Simulation summary

## monoclinic C6H6Se4 (space group P2_1, no. 4)
EV93 results
electron effective mass m*: 2.23 m₀

## orthorhombic CaB2S4 (space group Cccm, no. 66)
MS-PBEl results
electron effective mass m*: 0.65 m₀

## TiO2(B)
r2SCAN meta-GGA results
electron effective mass m*: 2.11 m₀
observed: TiO2 (anatase, I41/amd): electron mass = 1 m_e (approximate)

## monoclinic C9H6CrO3 (space group P2_1/m, no. 11), at 1 GPa
HSE06+D3 results
electron effective mass m*: 2.35 m₀

## FrK2AgAu2Sb2 (space group C2/m)
r2SCAN meta-GGA results
electron effective mass m*: 0.25 m₀

## Ba3Ti2O7 (space group Imm2), -1% biaxial strain in the (010) plane
r2SCAN meta-GGA results
electron effective mass m*: 0.74 m₀

## trigonal Sc3Cu3SeS5 (space group P31m, no. 157)
HSE06 hybrid DFT results
electron effective mass m*: 0.82 m₀

## cubic NaBa4Ta3O12 (space group Im-3m, no. 229), [110]–[001] shear strain: +3%
HSEsol+SOC results
remark: doubtful: the result may have an error that comes from the set-up or the analysis
electron effective mass m*: 0.75 m₀

## tetragonal Pb2TiO4 (space group I4/mmm, no. 139)
DFT (PBEsol) results
remark: doubtful
electron effective mass m*: 0.66 m₀

## trigonal BAl3P3As (space group P3m1, no. 156)
DFT (PBEsol) results
electron effective mass m*: 0.21 m₀

## CdI3 (space group C2), +2.4% biaxial strain in the (100) plane
rev-vdW-DF2 results
electron effective mass m*: 0.76 m₀

## tetragonal SnHgZn2S4 (space group I-42m, no. 121)
WC results
remark: doubtful
electron effective mass m*: 0.63 m₀